## ScZnIn (P6_3mc, No. 186), neutral Zn_i, supercell of 36 atoms
HSE06 results
electronic DOS in a window of about ±0.4 eV centered on the Fermi energy: 0.271 states/eV per atom

## Ba2YAg3Bi4 (P-4m2, No. 115)
HSE03 results
electronic DOS in a window of about ±0.4 eV centered on the Fermi energy: 0.368 states/eV per atom

## BaCaRh2Ge2 (P4mm)
HSE12s results
electronic DOS in a window of about ±0.4 eV centered on the Fermi energy: 0.406 states/eV per atom

## Zr2TeSe (Pmc2_1, No. 26)
WC results
electronic DOS in a window of about ±0.4 eV centered on the Fermi energy: 0.439 states/eV per atom

## TaCo2Cu (Fm-3m, No. 225)
PBEsol results
electronic DOS in a window of about ±0.4 eV centered on the Fermi energy: 0.534 states/eV per atom

## Sc4Pd2NiZn (R-3m), Cd substituting for Zn, 1 in 4
optB88-vdW results
electronic DOS in a window of about ±0.4 eV centered on the Fermi energy: 0.774 states/eV per atom

## Co2SiGe (Cm, No. 8)
LDA results
electronic DOS in a window of about ±0.4 eV centered on the Fermi energy: 0.635 states/eV per atom

## Ba2Pt3PdZn4 (P-4m2, No. 115), neutral V_Zn (site 3 of 3), supercell of 30 atoms
PBEsol results
electronic DOS in a window of about ±0.4 eV centered on the Fermi energy: 0.306 states/eV per atom

## La2CoPdC (P4/mmm, No. 123)
r²SCAN results
electronic DOS in a window of about ±0.4 eV centered on the Fermi energy: 0.508 states/eV per atom

## YScSe2 (P4/mmm, No. 123), neutral Y_i, supercell of 32 atoms
HLE17 results
remark: doubtful: a label or description may not fit the structure that was computed
electronic DOS in a window of about ±0.4 eV centered on the Fermi energy: 0.612 states/eV per atom

## MgZr6Sn (P-6m2, No. 187), neutral V_Zr (site 1 of 2), supercell of 24 atoms
PBEsol results
electronic DOS in a window of about ±0.4 eV centered on the Fermi energy: 1.018 states/eV per atom

## Zr2Al2Si2C5 (R-3m, No. 166), neutral V_Al, supercell of 33 atoms
LDA results
electronic DOS in a window of about ±0.4 eV centered on the Fermi energy: 0.238 states/eV per atom